Calculated properties

| compound | space group | method | atomic volume [Å³ per atom] |
|---|---|---|---|
| La₄P₂Cl₃ | P3̄m1, #164 | r2SCAN+rVV10 | 28 |
| Ca₂Pt₄Sn₃Sb | P4̄m2, #115 | r2SCAN meta-GGA | 23 |